wurtzite-phase AlN(0001) layer between two tungsten (110) contacts held at the same potential, MFM stack with abrupt interfaces, single-domain FE of 6 cation layers, BCC tungsten strained to the FE lattice by r²SCAN+rVV10 (remark: the same calculation in HSE06 missed its lab check; the film is so thin that its interfaces distort its middle) => electron barrier (interface that the polarization points away from) 2.08 eV, electron barrier (interface that the polarization points toward) 2.97 eV, hole barrier (interface that the polarization points away from) 2.87 eV, hole barrier (interface that the polarization points toward) 1.99 eV
a shorted capacitor of tetragonal (P4mm) PbTiO3 (001) between Al(001) electrodes, 17 cation planes thick, ending in TiO2, fcc Al strained to fit the film, abrupt single-domain model by RPBE on r²SCAN+rVV10 geometries (remark: the same calculation in HSE06 missed its lab check; sensitive to the k-mesh; carriers spilled into the film in r2SCAN+rVV10, so barriers and fields reflect a pinned band edge, not the interface) => electron barrier (interface that the polarization points away from) -0.08 eV, electron barrier (interface that the polarization points toward) -0.25 eV, hole barrier (interface that the polarization points away from) 1.80 eV, hole barrier (interface that the polarization points toward) 1.97 eV
polar Pca2_1 Hf₀.₅Zr₀.₅O₂(001) slab between the (110) faces of two molybdenum electrodes shorted together, 8 cation planes thick, ordered alloy, bcc Mo strained to fit the film, abrupt single-domain model, polarization counted from cubic fluorite, with 1/6 O removed for each outermost cation at its top interface, polarized toward the top interface by HSE06 band edges on the r²SCAN+rVV10 line-up (remark: this method missed its lab check) => electron barrier (interface that the polarization points away from) 2.07 eV, electron barrier (interface that the polarization points toward) 1.93 eV, hole barrier (interface that the polarization points away from) 3.70 eV, hole barrier (interface that the polarization points toward) 3.84 eV
shorted TiN/BaTiO₃/TiN ferroelectric capacitor (tetragonal P4mm film, all layers (001)-oriented), 17 cation planes thick, ending in BaO, rock-salt TiN strained to fit the film, abrupt single-domain model by HSE06 band edges on the r²SCAN+rVV10 line-up (remark: this method missed its lab check; the electrode is strained by up to 6.1%; carriers spilled into the film in r2SCAN+rVV10, so barriers and fields reflect a pinned band edge, not the interface) => electron barrier (interface that the polarization points away from) -0.07 eV, electron barrier (interface that the polarization points toward) 0.40 eV, hole barrier (interface that the polarization points away from) 3.41 eV, hole barrier (interface that the polarization points toward) 2.94 eV